DFT results

crystal & symmetry & system & functional & remark & result \\
\hline
PdPtNi2GeSi & P4mm & - & LDA & - & DOS near EF (about ±0.4 eV) 0.203 states/eV per atom \\
Li2InAlSeS3 & P1 & +1.6% (001) biaxial strain, out-of-plane dimension fixed & BEEF-vdW & - & theoretical bandgap energy 2.56 eV \\
LaAgN & P4/nmm & - & PET-MAD-S 1.6 (machine-learned potential) & - & cell volume per atom 18.4 A^3/atom \\
B2 PdAl & Pm-3m & -1.2% biaxial strain in the (001) plane & HSE06 & doubtful: the k-mesh, or the interpolation on it, may be too coarse; without LO-TO splitting & highest Γ-point phonon frequency 234 cm⁻¹ \\
Ti6HfTa2In3 & Cmmm & - & PET-OMat-S (machine-learned potential) & without LO-TO splitting & highest Γ-point phonon frequency 235 cm⁻¹ \\
KBiIn2I5Cl & P1 & - & HISS & - & B0 10 GPa \\
Hf3Al2B4 & R32 & uniaxially strained by +1.6% along [1-100] & r2SCAN & - & lattice constant a 6.058 Å; c 10.72 Å; D_calc 9.342 g/cm3; average nearest-neighbour interatomic distance 2.106 Å; smallest first-neighbour distance of boron 1.786 Å; longest B–X distance (X = first-shell neighbor) 1.798 Å \\
Lu2InSn3O6 & C2/m & - & r2SCAN & - & lowest optical phonon frequency at Γ (imaginary shown as negative) 51.14 cm⁻¹ \\